{"formula": "VO2", "sg": "Pca21", "case": "(010) surface, ending in O over V, O and O", "xc": "r²SCAN+U", "surface energy [J m⁻²]": 1.33}
{"formula": "rhombohedral FeF3(11-20) surface", "case": "terminated by 2 F over F", "xc": "r²SCAN+U", "surface energy [J m⁻²]": 0.78}